Simulation summary

amorphous In-Ga-Zn oxide (In:Ga:Zn = 2:2:1), mean spectrum of 64 random O atoms, defect-free, 1 eV broadening, energy scale calibrated to ZnO's measured peak
functional: r²SCAN with a full core hole
remark: such values missed their lab check; a learned potential made the glass
oxygen K-edge XAS onset (0.25 Mb cross-section threshold): 531.92 eV
intensity-weighted mean energy of the O K-edge absorption (528–548 eV): 538.49 eV
energy position E_max of the only O K-edge XAS maximum: 534.0 eV

amorphous In-Ga oxide (In:Ga = 3:1), O atom (neighbours Ga at 1.86 Å (which has 4 O), In at 2.05 Å (4 O), In at 2.37 Å (6 O); 2.42 Å from the defect) at an O vacancy (charge 0; the missing O was bonded to 2 In and 1 Ga; nearest metals In at 1.6 Å, Ga at 1.6 Å, In at 2.3 Å, In at 3.2 Å and Ga at 3.5 Å), 1 eV broadening, energy scale calibrated to ZnO's measured peak
functional: r²SCAN with half a core hole
remark: such values missed their lab check; a learned potential made the glass
oxygen K-edge XAS onset (0.25 Mb cross-section threshold): 530.78 eV
intensity-weighted mean energy of the O K-edge absorption (528–548 eV): 538.57 eV
O K-edge XAS peak position (1st of 5 peaks): 531.8 eV
energy of the 2nd of 5 peaks in the O K-edge XANES: 534.2 eV
photon energy at the 3rd of 5 O K-edge absorption maxima: 537.3 eV
energy of the 4th of 5 peaks in the oxygen K-edge X-ray absorption spectrum: 540.1 eV

amorphous In-Ga oxide (In:Ga = 1:5), O atom (neighbours Ga at 1.84 Å (which has 4 O), Ga at 1.88 Å (5 O), Ga at 2.07 Å (5 O)), defect-free, quenched sample 1, 1 eV broadening, energy scale calibrated to ZnO's measured peak
functional: r²SCAN with half a core hole
remark: such values missed their lab check; a learned potential made the glass
oxygen K-edge XAS onset (0.25 Mb cross-section threshold): 532.75 eV
intensity-weighted mean energy of the O K-edge absorption (528–548 eV): 539.35 eV
O K-edge XAS peak position (1st of 4 peaks): 534.6 eV
energy of the 2nd of 4 peaks in the O K-edge XANES: 536.2 eV
photon energy at the 3rd of 4 O K-edge absorption maxima: 539.9 eV
energy of the 4th of 4 peaks in the oxygen K-edge X-ray absorption spectrum: 545.0 eV

amorphous InGaZnO_x (In/Ga/Zn molar ratio 5/1/3), O atom (neighbours Ga at 1.82 Å (which has 4 O), In at 2.07 Å (5 O), In at 2.19 Å (6 O)), quenched, defect-free, sample ID 5, 1 eV broadening applied, energy calibrant: measured ZnO peak
functional: r²SCAN with half a core hole
remark: such values missed their lab check; a learned potential made the glass
oxygen K-edge XAS onset (0.25 Mb cross-section threshold): 531.82 eV
intensity-weighted mean energy of the O K-edge absorption (528–548 eV): 539.04 eV
O K-edge XAS peak position (1st of 4 peaks): 534.2 eV
energy of the 2nd of 4 peaks in the O K-edge XANES: 537.3 eV
photon energy at the 3rd of 4 O K-edge absorption maxima: 539.5 eV
energy of the 4th of 4 peaks in the oxygen K-edge X-ray absorption spectrum: 543.2 eV

amorphous Ga-Zn-O with Ga:Zn = 1:1, O atom (neighbours Ga at 1.86 Å (which has 5 O), Zn at 1.93 Å (4 O), Zn at 1.95 Å (5 O); 3.22 Å from the defect) at an O vacancy (charge +2; the missing O was bonded to 1 Ga and 3 Zn; nearest metals Ga at 2.5 Å, Zn at 2.6 Å, Zn at 2.7 Å, Zn at 2.8 Å and Ga at 3.6 Å), broadening = 1 eV, energy calibrated to expt. ZnO peak
functional: r²SCAN with a full core hole
remark: such values missed their lab check; a learned potential made the glass; includes a lasting rearrangement of the glass
oxygen K-edge XAS onset (0.25 Mb cross-section threshold): 532.00 eV
intensity-weighted mean energy of the O K-edge absorption (528–548 eV): 538.61 eV
O K-edge XAS peak position (1st of 3 peaks): 534.1 eV
energy of the 2nd of 3 peaks in the O K-edge XANES: 537.0 eV
photon energy at the 3rd of 3 O K-edge absorption maxima: 544.2 eV

amorphous Ga-Zn-O with Ga:Zn = 1:2, O atom (neighbours Zn at 1.93 Å (which has 4 O), Zn at 2.01 Å (4 O), Zn at 2.03 Å (4 O), Zn at 2.27 Å (4 O)), quenched, defect-free, sample ID 1, 1 eV broadening applied, energy calibrant: measured ZnO peak
functional: r²SCAN with half a core hole
remark: such values missed their lab check; a learned potential made the glass
oxygen K-edge XAS onset (0.25 Mb cross-section threshold): 531.50 eV
intensity-weighted mean energy of the O K-edge absorption (528–548 eV): 538.31 eV
O K-edge XAS peak position (1st of 2 peaks): 534.3 eV
energy of the 2nd of 2 peaks in the O K-edge XANES: 537.2 eV

amorphous InGaZnO_x (In/Ga/Zn molar ratio 1/4/1), O atom (neighbours Ga at 1.85 Å (which has 4 O), Ga at 1.90 Å (5 O), In at 2.12 Å (6 O); 3.77 Å from the defect) at an O vacancy (charge +2; the missing O was bonded to 2 Ga and 1 Zn; nearest metals Zn at 2.0 Å, Ga at 2.4 Å, Ga at 3.0 Å, Zn at 3.5 Å and In at 3.6 Å), broadening = 1 eV, energy calibrated to expt. ZnO peak
functional: LAK with a full core hole on r²SCAN geometries
remark: such values missed their lab check; a learned potential made the glass
oxygen K-edge XAS onset (0.25 Mb cross-section threshold): 532.14 eV
intensity-weighted mean energy of the O K-edge absorption (528–548 eV): 539.18 eV
O K-edge XAS peak position (1st of 2 peaks): 534.0 eV
energy of the 2nd of 2 peaks in the O K-edge XANES: 540.2 eV

amorphous InGaZnO_x (In/Ga/Zn molar ratio 2/1/2), O atom (of those within 4 Å) whose 1s level changes most at an O vacancy (charge 0)
functional: r²SCAN with half a core hole
remark: such values missed their lab check; a learned potential made the glass; some sites may ionize in a larger cell; some sites include a lasting rearrangement of the glass
⟨E_onset⟩ of the O K edge (mean of 27 sites, σ_abs = 0.25 Mb, broadening 1 eV, aligned to exp. ZnO peak): 531.70 eV
O K-edge XANES onset energy (minimum across 27 sites, 0.25 Mb cross-section criterion, 1 eV broadening, energy scale aligned with the measured ZnO peak): 530.72 eV
O K-edge XANES onset energy (maximum across 27 sites, 0.25 Mb cross-section criterion, 1 eV broadening, energy scale aligned with the measured ZnO peak): 532.74 eV
1σ(E_onset) for O K-edge absorption over 27 sites: 0.52 eV
O K-edge XAS onset energy averaged over the 5 sites coordinated by 2 In, 1 Ga and 1 Zn (at a cross section of 0.25 Mb, broadened by 1 eV, aligned to the experimental ZnO peak): 531.54 eV

amorphous InGaZnO_x (In/Ga/Zn molar ratio 3/1/2), mean spectrum of 8 random O atoms, quenched, defect-free, sample ID 6, 1 eV broadening applied, energy calibrant: measured ZnO peak
functional: r²SCAN with half a core hole
remark: such values missed their lab check; a learned potential made the glass
oxygen K-edge XAS onset (0.25 Mb cross-section threshold): 531.72 eV
intensity-weighted mean energy of the O K-edge absorption (528–548 eV): 538.67 eV
energy position E_max of the only O K-edge XAS maximum: 535.1 eV

amorphous-phase Ga₂O₃, O atom (neighbours Ga at 1.87 Å (which has 4 O), Ga at 1.97 Å (5 O), Ga at 1.99 Å (5 O)), quenched, defect-free, sample ID 1, 1 eV broadening applied, energy calibrant: measured ZnO peak
functional: r²SCAN with a full core hole
remark: such values missed their lab check; a learned potential made the glass
oxygen K-edge XAS onset (0.25 Mb cross-section threshold): 532.47 eV
intensity-weighted mean energy of the O K-edge absorption (528–548 eV): 538.80 eV
O K-edge XAS peak position (1st of 3 peaks): 534.9 eV
energy of the 2nd of 3 peaks in the O K-edge XANES: 539.3 eV
photon energy at the 3rd of 3 O K-edge absorption maxima: 541.5 eV

amorphous In-Zn-O with In:Zn = 5:1, O atom (of a hydroxyl; neighbours Zn at 2.01 Å (which has 4 O), In at 2.17 Å (5 O); H at 0.968 Å; 0.97 Å from the defect) at interstitial H (charge +1; as a hydroxyl; nearest metals Zn at 2.4 Å, In at 2.7 Å, In at 2.8 Å, In at 3.0 Å and In at 3.5 Å), broadening = 1 eV, energy calibrated to expt. ZnO peak
functional: r²SCAN with a full core hole
remark: such values missed their lab check; a learned potential made the glass
oxygen K-edge XAS onset (0.25 Mb cross-section threshold): 532.99 eV
intensity-weighted mean energy of the O K-edge absorption (528–548 eV): 539.33 eV
O K-edge XAS peak position (1st of 2 peaks): 536.1 eV
energy of the 2nd of 2 peaks in the O K-edge XANES: 542.2 eV

amorphous InGaZnO_x (In/Ga/Zn molar ratio 1/3/6), O atom (neighbours Ga at 1.85 Å (which has 4 O), Zn at 1.93 Å (4 O), Zn at 2.03 Å (4 O)), quenched, defect-free, sample ID 8, 1 eV broadening applied, energy calibrant: measured ZnO peak
functional: LAK with a full core hole on r²SCAN geometries
remark: such values missed their lab check; a learned potential made the glass
oxygen K-edge XAS onset (0.25 Mb cross-section threshold): 531.96 eV
intensity-weighted mean energy of the O K-edge absorption (528–548 eV): 538.43 eV
O K-edge XAS peak position (1st of 3 peaks): 533.7 eV
energy of the 2nd of 3 peaks in the O K-edge XANES: 536.7 eV
photon energy at the 3rd of 3 O K-edge absorption maxima: 547.0 eV

amorphous In-Ga oxide (In:Ga = 2:1), O atom (of a hydroxyl; neighbours Ga at 2.04 Å (which has 6 O), In at 2.32 Å (5 O), In at 2.39 Å (6 O); H at 0.971 Å; 0.97 Å from the defect) at interstitial H (charge +1; as a hydroxyl; nearest metals Ga at 2.4 Å, In at 2.6 Å, Ga at 2.9 Å, In at 2.9 Å and In at 3.1 Å), 1 eV broadening, energy scale calibrated to ZnO's measured peak
functional: r²SCAN with a full core hole
remark: such values missed their lab check; a learned potential made the glass
oxygen K-edge XAS onset (0.25 Mb cross-section threshold): 533.45 eV
intensity-weighted mean energy of the O K-edge absorption (528–548 eV): 539.30 eV
O K-edge XAS peak position (1st of 2 peaks): 535.2 eV
energy of the 2nd of 2 peaks in the O K-edge XANES: 539.7 eV

amorphous InGaZnO4 (cooled at 270 K/ps), O atom (neighbours Zn at 1.93 Å (which has 4 O), In at 2.06 Å (5 O), In at 2.13 Å (6 O)), defect-free, quenched sample 6, 1 eV broadening, energy scale calibrated to ZnO's measured peak
functional: r²SCAN with half a core hole
remark: such values missed their lab check; a learned potential made the glass
oxygen K-edge XAS onset (0.25 Mb cross-section threshold): 530.99 eV
intensity-weighted mean energy of the O K-edge absorption (528–548 eV): 538.64 eV
O K-edge XAS peak position (1st of 3 peaks): 533.4 eV
energy of the 2nd of 3 peaks in the O K-edge XANES: 537.9 eV
photon energy at the 3rd of 3 O K-edge absorption maxima: 543.7 eV

amorphous Ga-Zn-O with Ga:Zn = 2:1, O atom (neighbours Ga at 1.85 Å (which has 4 O), Ga at 1.88 Å (4 O), Zn at 1.97 Å (4 O)), defect-free melt-quenched model 8, after rearrangement to a lower-energy configuration, 1 eV broadening, energies calibrated against the measured peak of ZnO
functional: LAK with a full core hole on r²SCAN geometries
remark: such values missed their lab check; a learned potential made the glass
oxygen K-edge XAS onset (0.25 Mb cross-section threshold): 532.78 eV
intensity-weighted mean energy of the O K-edge absorption (528–548 eV): 538.57 eV
energy position E_max of the only O K-edge XAS maximum: 534.0 eV

amorphous In-Zn-O with In:Zn = 1:2, O atom (neighbours Zn at 1.98 Å (which has 5 O), Zn at 1.98 Å (4 O), In at 2.14 Å (5 O), In at 2.17 Å (5 O)), defect-free melt-quenched model 3, after rearrangement to a lower-energy configuration, 1 eV broadening, energies calibrated against the measured peak of ZnO
functional: LAK with a full core hole on r²SCAN geometries
remark: such values missed their lab check; a learned potential made the glass
oxygen K-edge XAS onset (0.25 Mb cross-section threshold): 531.74 eV
intensity-weighted mean energy of the O K-edge absorption (528–548 eV): 538.71 eV
O K-edge XAS peak position (1st of 4 peaks): 533.5 eV
energy of the 2nd of 4 peaks in the O K-edge XANES: 535.9 eV
photon energy at the 3rd of 4 O K-edge absorption maxima: 539.6 eV
energy of the 4th of 4 peaks in the oxygen K-edge X-ray absorption spectrum: 543.0 eV

amorphous InGaZnO_x (In/Ga/Zn molar ratio 5/1/6), O atom (neighbours In at 2.03 Å (which has 5 O), In at 2.08 Å (3 O), In at 2.09 Å (5 O); 2.55 Å from the defect) at an O vacancy (charge 0; the missing O was bonded to 3 In; nearest metals In at 1.5 Å, In at 2.2 Å, In at 2.6 Å, In at 3.5 Å and Zn at 3.5 Å), broadening = 1 eV, energy calibrated to expt. ZnO peak
functional: LAK with a full core hole on r²SCAN geometries
remark: such values missed their lab check; a learned potential made the glass; includes a lasting rearrangement of the glass
oxygen K-edge XAS onset (0.25 Mb cross-section threshold): 530.88 eV
intensity-weighted mean energy of the O K-edge absorption (528–548 eV): 538.65 eV
O K-edge XAS peak position (1st of 4 peaks): 532.3 eV
energy of the 2nd of 4 peaks in the O K-edge XANES: 538.4 eV
photon energy at the 3rd of 4 O K-edge absorption maxima: 540.7 eV
energy of the 4th of 4 peaks in the oxygen K-edge X-ray absorption spectrum: 543.5 eV

amorphous InGaZnO_x (In/Ga/Zn molar ratio 3/2/1), O atom (neighbours Ga at 1.91 Å (which has 5 O), In at 2.06 Å (6 O), In at 2.18 Å (6 O), In at 2.32 Å (6 O); 2.36 Å from the defect) at an O vacancy (charge +2; the missing O was bonded to 3 In and 1 Zn; nearest metals In at 2.3 Å, In at 2.3 Å, Zn at 2.5 Å, In at 2.5 Å and Ga at 3.4 Å), broadening = 1 eV, energy calibrated to expt. ZnO peak
functional: r²SCAN with half a core hole
remark: such values missed their lab check; a learned potential made the glass; includes a lasting rearrangement of the glass
oxygen K-edge XAS onset (0.25 Mb cross-section threshold): 532.11 eV
intensity-weighted mean energy of the O K-edge absorption (528–548 eV): 539.08 eV
O K-edge XAS peak position (1st of 4 peaks): 534.1 eV
energy of the 2nd of 4 peaks in the O K-edge XANES: 539.2 eV
photon energy at the 3rd of 4 O K-edge absorption maxima: 542.9 eV
energy of the 4th of 4 peaks in the oxygen K-edge X-ray absorption spectrum: 546.0 eV

amorphous InGaZnO_x (In/Ga/Zn molar ratio 2/1/3), O atom (neighbours Ga at 1.90 Å (which has 5 O), Zn at 1.99 Å (4 O), Zn at 2.03 Å (4 O), In at 2.61 Å (6 O)), quenched, defect-free, sample ID 1, 1 eV broadening applied, energy calibrant: measured ZnO peak
functional: r²SCAN with a full core hole
remark: such values missed their lab check; a learned potential made the glass
oxygen K-edge XAS onset (0.25 Mb cross-section threshold): 532.10 eV
intensity-weighted mean energy of the O K-edge absorption (528–548 eV): 538.32 eV
O K-edge XAS peak position (1st of 3 peaks): 534.5 eV
energy of the 2nd of 3 peaks in the O K-edge XANES: 537.3 eV
photon energy at the 3rd of 3 O K-edge absorption maxima: 545.2 eV

amorphous In-Ga-O with In:Ga = 1:1, O atom (neighbours Ga at 1.89 Å (which has 4 O), Ga at 1.89 Å (4 O), Ga at 1.98 Å (5 O)), quenched, defect-free, sample ID 7, 1 eV broadening applied, energy calibrant: measured ZnO peak
functional: r²SCAN with half a core hole
remark: such values missed their lab check; a learned potential made the glass
oxygen K-edge XAS onset (0.25 Mb cross-section threshold): 532.68 eV
intensity-weighted mean energy of the O K-edge absorption (528–548 eV): 539.01 eV
O K-edge XAS peak position (1st of 3 peaks): 535.6 eV
energy of the 2nd of 3 peaks in the O K-edge XANES: 538.3 eV
photon energy at the 3rd of 3 O K-edge absorption maxima: 540.2 eV

amorphous In-Zn-O with In:Zn = 2:1, O atom (neighbours In at 2.07 Å (which has 5 O), In at 2.13 Å (6 O), In at 2.17 Å (5 O), In at 2.25 Å (5 O)), quenched, defect-free, sample ID 6, 1 eV broadening applied, energy calibrant: measured ZnO peak
functional: r²SCAN with half a core hole
remark: such values missed their lab check; a learned potential made the glass
oxygen K-edge XAS onset (0.25 Mb cross-section threshold): 531.46 eV
intensity-weighted mean energy of the O K-edge absorption (528–548 eV): 538.77 eV
O K-edge XAS peak position (1st of 4 peaks): 533.1 eV
energy of the 2nd of 4 peaks in the O K-edge XANES: 537.7 eV
photon energy at the 3rd of 4 O K-edge absorption maxima: 540.4 eV
energy of the 4th of 4 peaks in the oxygen K-edge X-ray absorption spectrum: 543.9 eV

amorphous In-Zn-O with In:Zn = 1:3, O atom (neighbours Zn at 2.01 Å (which has 4 O), Zn at 2.01 Å (5 O), In at 2.09 Å (5 O), Zn at 2.10 Å (4 O)), quenched, defect-free, sample ID 6, 1 eV broadening applied, energy calibrant: measured ZnO peak
functional: LAK with a full core hole on r²SCAN geometries
remark: such values missed their lab check; a learned potential made the glass
oxygen K-edge XAS onset (0.25 Mb cross-section threshold): 531.54 eV
intensity-weighted mean energy of the O K-edge absorption (528–548 eV): 538.57 eV
O K-edge XAS peak position (1st of 5 peaks): 534.8 eV
energy of the 2nd of 5 peaks in the O K-edge XANES: 537.0 eV
photon energy at the 3rd of 5 O K-edge absorption maxima: 542.4 eV
energy of the 4th of 5 peaks in the oxygen K-edge X-ray absorption spectrum: 544.4 eV

amorphous In-Ga-O with In:Ga = 1:2, O atom (neighbours Ga at 1.85 Å (which has 4 O), Ga at 1.98 Å (5 O), In at 2.13 Å (5 O); 3.13 Å from the defect) at an O vacancy (charge 0; the missing O was bonded to 4 In; nearest metals In at 1.9 Å, In at 2.1 Å, In at 2.2 Å, Ga at 3.3 Å and In at 3.6 Å), broadening = 1 eV, energy calibrated to expt. ZnO peak
functional: r²SCAN with half a core hole
remark: such values missed their lab check; a learned potential made the glass
oxygen K-edge XAS onset (0.25 Mb cross-section threshold): 531.80 eV
intensity-weighted mean energy of the O K-edge absorption (528–548 eV): 539.11 eV
O K-edge XAS peak position (1st of 3 peaks): 533.5 eV
energy of the 2nd of 3 peaks in the O K-edge XANES: 539.0 eV
photon energy at the 3rd of 3 O K-edge absorption maxima: 542.2 eV

amorphous In-Zn oxide (In:Zn = 1:1), O atom (neighbours Zn at 1.92 Å (which has 4 O), In at 2.08 Å (5 O), In at 2.10 Å (6 O), Zn at 2.41 Å (5 O)), defect-free, quenched sample 6, rearranged to a lower form, 1 eV broadening, energy scale calibrated to ZnO's measured peak
functional: LAK with a full core hole on r²SCAN geometries
remark: such values missed their lab check; a learned potential made the glass
oxygen K-edge XAS onset (0.25 Mb cross-section threshold): 531.50 eV
intensity-weighted mean energy of the O K-edge absorption (528–548 eV): 538.44 eV
O K-edge XAS peak position (1st of 3 peaks): 534.5 eV
energy of the 2nd of 3 peaks in the O K-edge XANES: 540.7 eV
photon energy at the 3rd of 3 O K-edge absorption maxima: 546.6 eV

amorphous In-Zn-O with In:Zn = 1:5, O atom (neighbours Zn at 1.93 Å (which has 4 O), Zn at 1.96 Å (4 O), Zn at 1.99 Å (4 O), Zn at 2.28 Å (4 O)), quenched, defect-free, sample ID 4, 1 eV broadening applied, energy calibrant: measured ZnO peak
functional: r²SCAN with a full core hole
remark: such values missed their lab check; a learned potential made the glass
oxygen K-edge XAS onset (0.25 Mb cross-section threshold): 531.73 eV
intensity-weighted mean energy of the O K-edge absorption (528–548 eV): 538.82 eV
O K-edge XAS peak position (1st of 3 peaks): 533.6 eV
energy of the 2nd of 3 peaks in the O K-edge XANES: 538.1 eV
photon energy at the 3rd of 3 O K-edge absorption maxima: 540.4 eV

amorphous Ga-Zn-O with Ga:Zn = 1:5, O atom (neighbours Zn at 1.83 Å (which has 4 O), Zn at 1.86 Å (4 O), Zn at 1.91 Å (4 O); 2.74 Å from the defect) at an O vacancy (charge +2; the missing O was bonded to 1 Ga and 2 Zn; nearest metals Ga at 2.4 Å, Zn at 2.7 Å, Zn at 2.7 Å, Zn at 2.7 Å and Zn at 2.8 Å), broadening = 1 eV, energy calibrated to expt. ZnO peak
functional: r²SCAN with half a core hole
remark: such values missed their lab check; a learned potential made the glass
oxygen K-edge XAS onset (0.25 Mb cross-section threshold): 531.59 eV
intensity-weighted mean energy of the O K-edge absorption (528–548 eV): 538.97 eV
O K-edge XAS peak position (1st of 3 peaks): 536.6 eV
energy of the 2nd of 3 peaks in the O K-edge XANES: 541.6 eV
photon energy at the 3rd of 3 O K-edge absorption maxima: 546.6 eV

amorphous InGaZnO_x (In/Ga/Zn molar ratio 2/3/1), O atom (of a hydroxyl; neighbours Ga at 1.87 Å (which has 4 O), Ga at 2.26 Å (5 O), In at 2.32 Å (6 O); H at 0.993 Å; 0.99 Å from the defect) at interstitial H (charge +1; as a hydroxyl; nearest metals Zn at 2.3 Å, Zn at 2.4 Å, Ga at 2.4 Å, Ga at 2.5 Å and In at 3.0 Å), broadening = 1 eV, energy calibrated to expt. ZnO peak
functional: LAK with a full core hole on r²SCAN geometries
remark: such values missed their lab check; a learned potential made the glass
oxygen K-edge XAS onset (0.25 Mb cross-section threshold): 533.88 eV
intensity-weighted mean energy of the O K-edge absorption (528–548 eV): 539.87 eV
O K-edge XAS peak position (1st of 2 peaks): 535.3 eV
energy of the 2nd of 2 peaks in the O K-edge XANES: 539.4 eV

amorphous In-Ga-Zn oxide (In:Ga:Zn = 2:1:1), O atom (neighbours Ga at 1.86 Å (which has 4 O), In at 2.10 Å (5 O), Zn at 2.12 Å (4 O), In at 2.53 Å (6 O)), defect-free, quenched sample 6, 1 eV broadening, energy scale calibrated to ZnO's measured peak
functional: LAK with a full core hole on r²SCAN geometries
remark: such values missed their lab check; a learned potential made the glass
oxygen K-edge XAS onset (0.25 Mb cross-section threshold): 531.64 eV
intensity-weighted mean energy of the O K-edge absorption (528–548 eV): 538.63 eV
O K-edge XAS peak position (1st of 4 peaks): 533.8 eV
energy of the 2nd of 4 peaks in the O K-edge XANES: 535.8 eV
photon energy at the 3rd of 4 O K-edge absorption maxima: 538.5 eV
energy of the 4th of 4 peaks in the oxygen K-edge X-ray absorption spectrum: 543.5 eV

amorphous InGaZnO_x (In/Ga/Zn molar ratio 1/1/4), O atom (neighbours Ga at 1.84 Å (which has 4 O), Ga at 1.88 Å (5 O), Zn at 2.02 Å (5 O), Zn at 2.25 Å (5 O)), quenched, defect-free, sample ID 6, 1 eV broadening applied, energy calibrant: measured ZnO peak
functional: r²SCAN with half a core hole
remark: such values missed their lab check; a learned potential made the glass
oxygen K-edge XAS onset (0.25 Mb cross-section threshold): 532.42 eV
intensity-weighted mean energy of the O K-edge absorption (528–548 eV): 539.37 eV
O K-edge XAS peak position (1st of 3 peaks): 535.5 eV
energy of the 2nd of 3 peaks in the O K-edge XANES: 539.9 eV
photon energy at the 3rd of 3 O K-edge absorption maxima: 546.6 eV